DFT results

LaNi2As2 [I4/mmm] (+1.5% biaxial strain in the (001) plane, other dimensions held) was studied in GGA-PBEsol, where its calculated E$_g$ equals 0.0 eV.

orthorhombic InZnNb$_4$Hf$_4$ [Cmmm, orthorhombic] was studied in AM05, where its DOS near E$_F$ (about ±0.4 eV) equals 0.910 states/eV per atom.

NbAu2 [P6/mmm] (at 12 GPa) was studied in r²SCAN, where its DOS near E$_F$ (about ±0.2 eV) equals 0.272 states/eV per atom and its Fermi velocity averaged over the Fermi surface equals 6.997 10⁵ m/s.

W2CoIr3 [R-3m] (on the lattice of Nb2CoIr3) was studied in MS-PBEl, where its DOS near E$_F$ (about ±0.2 eV) equals 1.117 states/eV per atom, its spin polarization around the Fermi energy equals -33.92 % and its largest local spin magnetic moment μ$_{spin}$ equals 1.429 μ_B.